crystal  space group  case  theory  remark  Ea(Mo, ∥ c, 300 °C) for net transport, non-tracer [eV]  log10 of the mass-transport (non-tracer) diffusion coefficient of Mo along the c axis in cm²/s at 100 °C  log10 of the mass-transport (non-tracer) diffusion coefficient of Mo along the c axis in cm²/s at 300 °C  log10 of the mass-transport (non-tracer) diffusion coefficient of Mo along the c axis in cm²/s at 400 °C
tetragonal MoSi2  I4/mmm  Si-rich by 0.2 at.%  RPBE + transition-state theory with r²SCAN vibrations  the same calculation in r2SCAN missed its lab check on diffusion in compounds; a lower path may exist; may not be converged with the cell's size  6.11  -84.7  -55.9  -47.9